DFT results

1. Ti₄NiPd [P4/mmm]: PET-OMat-S (machine-learned potential) elastic stiffness c44 78.10 GPa, Voigt-Reuss-Hill Poisson ratio ν_VRH 0.343, longitudinal sound speed in the polycrystalline material 5.573 km s⁻¹, polycrystalline transverse sound velocity 2.728 km s⁻¹, elastic Debye temperature θ_D 366.5 K
2. BaLa₂TiO₆ [R3]: MACE-MPA-0+D3(BJ) (machine-learned potential) elastic stiffness c44 29.68 GPa, Voigt-Reuss-Hill Poisson ratio ν_VRH 0.345, longitudinal sound speed in the polycrystalline material 5.077 km s⁻¹, polycrystalline transverse sound velocity 2.469 km s⁻¹, elastic Debye temperature θ_D 326.6 K
3. ordered Hg₀.₂₅Cd₀.₇₅S₀.₂₅Te₀.₇₅ [P3m1]: GGA-PBEsol elastic stiffness c44 11.81 GPa, Voigt-Reuss-Hill Poisson ratio ν_VRH 0.360, longitudinal sound speed in the polycrystalline material 3.163 km s⁻¹, polycrystalline transverse sound velocity 1.479 km s⁻¹, elastic Debye temperature θ_D 156.5 K
4. MgY₂Al [Fm3̄m]: DFT-LDA elastic stiffness c44 63.28 GPa, Voigt-Reuss-Hill Poisson ratio ν_VRH 0.243, longitudinal sound speed in the polycrystalline material 5.259 km s⁻¹, polycrystalline transverse sound velocity 3.064 km s⁻¹, elastic Debye temperature θ_D 353.8 K
5. InGa2Al3Sb6 [P3m1]: GGA-PBEsol elastic stiffness c44 24.28 GPa, Voigt-Reuss-Hill Poisson ratio ν_VRH 0.273, Vickers hardness H_V from an empirical formula 4.073 GPa, longitudinal sound speed in the polycrystalline material 4.180 km s⁻¹, polycrystalline transverse sound velocity 2.336 km s⁻¹, elastic Debye temperature θ_D 249.6 K
6. Ba₃Ti₂SnO₉ [P3̄m1]: PET-OMAD-S (machine-learned potential) elastic stiffness c44 98.54 GPa, Voigt-Reuss-Hill Poisson ratio ν_VRH 0.237, longitudinal sound speed in the polycrystalline material 6.752 km s⁻¹, polycrystalline transverse sound velocity 3.962 km s⁻¹, elastic Debye temperature θ_D 555.5 K
7. TaRu₃Ga₂ [P4/mmm]: HISS elastic stiffness c44 113.2 GPa, Voigt-Reuss-Hill Poisson ratio ν_VRH 0.278, longitudinal sound speed in the polycrystalline material 5.964 km s⁻¹, polycrystalline transverse sound velocity 3.309 km s⁻¹, elastic Debye temperature θ_D 454.8 K
8. TiMo2Pt [F-43m]: GGA-PBEsol elastic stiffness c44 87.81 GPa, free-carrier plasma energy averaged over all directions 4.687 eV, orientationally averaged ρλ figure of merit 6.867 10⁻¹⁶ Ω m², Voigt-Reuss-Hill Poisson ratio ν_VRH 0.389, longitudinal sound speed in the polycrystalline material 5.191 km s⁻¹, polycrystalline transverse sound velocity 2.216 km s⁻¹
9. Cd₃HgZn₂Te₆ [P3m1]: PET-OMat-S (machine-learned potential) elastic stiffness c44 13.37 GPa, Voigt-Reuss-Hill Poisson ratio ν_VRH 0.319, longitudinal sound speed in the polycrystalline material 3.104 km s⁻¹, polycrystalline transverse sound velocity 1.602 km s⁻¹, elastic Debye temperature θ_D 164.6 K
10. ordered Mg₀.₂₅Cd₀.₂₅Zn₀.₅O [R3m]: MACE-MPA-0 (machine-learned potential) elastic stiffness c44 25.00 GPa, Voigt-Reuss-Hill Poisson ratio ν_VRH 0.370, longitudinal sound speed in the polycrystalline material 5.412 km s⁻¹, polycrystalline transverse sound velocity 2.457 km s⁻¹, elastic Debye temperature θ_D 347.3 K
11. Sn₂TeSe₆ [P3̄1m]: PET-OMat-S+D3(BJ) (machine-learned potential) elastic stiffness c44 9.69 GPa, highest Gamma-point phonon wavenumber of the calculated cell 237.8 cm^-1, Voigt-Reuss-Hill Poisson ratio ν_VRH 0.292
12. RbLiZrF₆ [P312]: PET-MAD-S 1.6 (machine-learned potential) elastic stiffness c44 14.64 GPa, Voigt-Reuss-Hill Poisson ratio ν_VRH 0.300, longitudinal sound speed in the polycrystalline material 3.772 km s⁻¹, polycrystalline transverse sound velocity 2.015 km s⁻¹, elastic Debye temperature θ_D 260.1 K
13. Cs₂TeO₄ [I4/mmm]: MACE-MPA-0 (machine-learned potential) elastic stiffness c44 7.32 GPa, Voigt-Reuss-Hill Poisson ratio ν_VRH 0.230, longitudinal sound speed in the polycrystalline material 3.324 km s⁻¹, polycrystalline transverse sound velocity 1.969 km s⁻¹, elastic Debye temperature θ_D 238.2 K
14. ordered BaSe₀.₅Te₀.₅ [R3̄m]: PET-OMAD-S (machine-learned potential) elastic stiffness c44 28.68 GPa, Voigt-Reuss-Hill Poisson ratio ν_VRH 0.257, longitudinal sound speed in the polycrystalline material 3.391 km s⁻¹, polycrystalline transverse sound velocity 1.939 km s⁻¹, elastic Debye temperature θ_D 190.1 K
15. SnZrCl₆ [R3̄]: PET-MAD-S 1.6 (machine-learned potential) elastic stiffness c44 17.28 GPa, Voigt-Reuss-Hill Poisson ratio ν_VRH 0.241, longitudinal sound speed in the polycrystalline material 3.265 km s⁻¹, polycrystalline transverse sound velocity 1.908 km s⁻¹, elastic Debye temperature θ_D 207.4 K
16. AuCd₂GaTe₄ [I4̄2m]: SevenNet-0 (machine-learned potential) elastic stiffness c44 13.26 GPa, Voigt-Reuss-Hill Poisson ratio ν_VRH 0.381, longitudinal sound speed in the polycrystalline material 2.862 km s⁻¹, polycrystalline transverse sound velocity 1.257 km s⁻¹, elastic Debye temperature θ_D 130.6 K
17. HfRuRh₂B [P4/mmm]: MACE-MPA-0 (machine-learned potential) elastic stiffness c44 101.4 GPa, Voigt-Reuss-Hill Poisson ratio ν_VRH 0.301, longitudinal sound speed in the polycrystalline material 5.737 km s⁻¹, polycrystalline transverse sound velocity 3.063 km s⁻¹, elastic Debye temperature θ_D 423.8 K
18. TiBiSe₂ [P6̄m2]: PET-OMat-S (machine-learned potential) elastic stiffness c44 13.01 GPa, Voigt-Reuss-Hill Poisson ratio ν_VRH 0.329, longitudinal sound speed in the polycrystalline material 3.617 km s⁻¹, polycrystalline transverse sound velocity 1.825 km s⁻¹, elastic Debye temperature θ_D 209.3 K
19. ordered Hg₀.₅Zn₀.₅Se [I4̄2d]: MACE-MPA-0+D3(BJ) (machine-learned potential) elastic stiffness c44 26.52 GPa, highest Gamma-point phonon wavenumber of the calculated cell 213.3 cm^-1, Voigt-Reuss-Hill Poisson ratio ν_VRH 0.364, longitudinal sound speed in the polycrystalline material 3.346 km s⁻¹, polycrystalline transverse sound velocity 1.546 km s⁻¹, elastic Debye temperature θ_D 175.3 K
20. Na2RuCl6 [R-3]: rVV10 elastic stiffness c44 9.04 GPa, max. atomic spin moment m_s 1.353 μB, Voigt-Reuss-Hill Poisson ratio ν_VRH 0.298
21. Zn2SnSiO6 [R3]: SevenNet-l3i5+D3(BJ) (machine-learned potential) elastic stiffness c44 94.30 GPa, Voigt-Reuss-Hill Poisson ratio ν_VRH 0.297, longitudinal sound speed in the polycrystalline material 7.363 km s⁻¹, polycrystalline transverse sound velocity 3.956 km s⁻¹, elastic Debye temperature θ_D 610.1 K
22. Ca3Hg2Ga [P4/mmm]: MACE-MPA-0 (machine-learned potential) elastic stiffness c44 25.22 GPa, Voigt-Reuss-Hill Poisson ratio ν_VRH 0.228, longitudinal sound speed in the polycrystalline material 3.119 km s⁻¹, polycrystalline transverse sound velocity 1.851 km s⁻¹, elastic Debye temperature θ_D 204.5 K
23. LiRuCl6 [R-3]: SevenNet-l3i5 (machine-learned potential) (remark: not the ground state) elastic stiffness c44 5.65 GPa, Voigt-Reuss-Hill Poisson ratio ν_VRH 0.266, longitudinal sound speed in the polycrystalline material 2.627 km s⁻¹, polycrystalline transverse sound velocity 1.483 km s⁻¹, elastic Debye temperature θ_D 173.1 K
24. BaSr3AsBiO [I4mm]: SevenNet-l3i5 (machine-learned potential) elastic stiffness c44 16.03 GPa, highest Gamma-point phonon wavenumber of the calculated cell 294.6 cm^-1, alloy formation enthalpy from the I4mm parent compounds Sr₄AsBiO and Ba₄AsBiO -9.163 meV atom⁻¹, Voigt-Reuss-Hill Poisson ratio ν_VRH 0.285, longitudinal sound speed in the polycrystalline material 3.399 km s⁻¹, polycrystalline transverse sound velocity 1.863 km s⁻¹
25. ZnSnS3 [R-3]: SevenNet-0 (machine-learned potential) (remark: doubtful: it relaxed to a cell whose proportions differ from the given one's by over 8%) elastic stiffness c44 1.30 GPa, Voigt-Reuss-Hill Poisson ratio ν_VRH 0.302
26. CsRbMg2Sb2 [P4mm]: PET-OMAD-S (machine-learned potential) elastic stiffness c44 8.25 GPa, Voigt-Reuss-Hill Poisson ratio ν_VRH 0.251, longitudinal sound speed in the polycrystalline material 2.920 km s⁻¹, polycrystalline transverse sound velocity 1.684 km s⁻¹, elastic Debye temperature θ_D 171.4 K
27. Li₂AgAs [P6₃/mmc]: PET-OMat-S (machine-learned potential) elastic stiffness c44 16.83 GPa, Voigt-Reuss-Hill Poisson ratio ν_VRH 0.276, longitudinal sound speed in the polycrystalline material 4.058 km s⁻¹, polycrystalline transverse sound velocity 2.258 km s⁻¹, elastic Debye temperature θ_D 289.5 K
28. PtCuAl₂ [Fm3̄m]: GAM elastic stiffness c44 117.8 GPa, Voigt-Reuss-Hill Poisson ratio ν_VRH 0.342
29. PtPdNi₂Si₂ [P3m1]: PET-OMat-S (machine-learned potential) elastic stiffness c44 55.34 GPa, Voigt-Reuss-Hill Poisson ratio ν_VRH 0.355, longitudinal sound speed in the polycrystalline material 4.515 km s⁻¹, polycrystalline transverse sound velocity 2.141 km s⁻¹, elastic Debye temperature θ_D 301.5 K
30. Ag₂HgSiTe₄ [I4̄2m]: GGA-PBEsol elastic stiffness c44 21.20 GPa, highest Gamma-point phonon wavenumber of the calculated cell 339.2 cm^-1, Voigt-Reuss-Hill Poisson ratio ν_VRH 0.363, longitudinal sound speed in the polycrystalline material 3.235 km s⁻¹, polycrystalline transverse sound velocity 1.499 km s⁻¹, elastic Debye temperature θ_D 160.8 K
31. CdY2Ag [P4/mmm]: PET-MAD-S 1.6 (machine-learned potential) elastic stiffness c44 36.97 GPa, Voigt-Reuss-Hill Poisson ratio ν_VRH 0.301, longitudinal sound speed in the polycrystalline material 3.933 km s⁻¹, polycrystalline transverse sound velocity 2.100 km s⁻¹, elastic Debye temperature θ_D 239.0 K
32. V₂Ru [P4/mmm]: SevenNet-l3i5 (machine-learned potential) elastic stiffness c44 38.51 GPa, Voigt-Reuss-Hill Poisson ratio ν_VRH 0.407, longitudinal sound speed in the polycrystalline material 5.977 km s⁻¹, polycrystalline transverse sound velocity 2.363 km s⁻¹, elastic Debye temperature θ_D 335.0 K